First-principles data

We ran AFQMC on cohesion (with the RPA's size correction) on cubic InP (space group F-43m, #216) and found that its AFQMC atomization energy per atom is 3.38 eV atom⁻¹ and its relative correlation contribution to the cohesive energy is 48 %. In the lab, it shows a cohesive energy of 3.48 eV per atom.
When Ag2GaIO6 (space group R3) is calculated with AFQMC on cohesion (with the RPA's size correction), the AFQMC atomization energy per atom is 3.37 eV atom⁻¹ and the relative correlation contribution to the cohesive energy is 64 %.
We ran AFQMC on cohesion (with the RPA's size correction) on CaYAlO4 (space group I4mm, #107) and found that its AFQMC atomization energy per atom is 6.48 eV atom⁻¹ and its relative correlation contribution to the cohesive energy is 30 %.
When ZrSeS (space group P21/m, #11) is calculated with AFQMC on cohesion (with the RPA's size correction), the AFQMC atomization energy per atom is 5.61 eV atom⁻¹ and the relative correlation contribution to the cohesive energy is 37 %.
We ran AFQMC on cohesion (with the RPA's size correction) on BaSrMgWO6 (space group F-43m) and found that its AFQMC atomization energy per atom is 6.05 eV atom⁻¹ and its relative correlation contribution to the cohesive energy is 40 %.
When AgPF6 (space group Fm-3m, #225) is calculated with AFQMC on cohesion (with the RPA's size correction), the AFQMC atomization energy per atom is 3.82 eV atom⁻¹ and the relative correlation contribution to the cohesive energy is 34 %.
When Zn2GaAsN4 (space group I-42m, #121) is calculated with AFQMC on cohesion (with the RPA's size correction), the AFQMC atomization energy per atom is 3.78 eV atom⁻¹ and the relative correlation contribution to the cohesive energy is 56 %.
We ran AFQMC on cohesion (with the RPA's size correction) on Ge2MoO7 (space group C2) and found that its AFQMC atomization energy per atom is 5.10 eV atom⁻¹ and its relative correlation contribution to the cohesive energy is 51 %.